Calculations on a film, in (0001) orientation, of Au3Sb2 (thickness ~8 Å, Ni replacing the outermost Au atoms) with HISS yield a work function of 4.46 eV. Calculations on a neutral Ga-on-Sb antisite (next to 3 Al and 1 Ga) in GaAl2Sb3 (space group P2) (24-atom cell, from the pure elements) with SCAN (remark: doubtful: it includes the strain energy of another functional's geometry) yield a formation energy of 1.77 eV. With HSE06 hybrid DFT, we obtain for FeRuLa2Si4 (space group Amm2) a density of states within about 0.2 eV of the Fermi level of 0.344 states/eV per atom. With HSE06 hybrid DFT, we obtain for the (100) face of Al3GaInP5 (space group Imm2) (7.8 Å slab) a surface energy of 0.88 J/m2.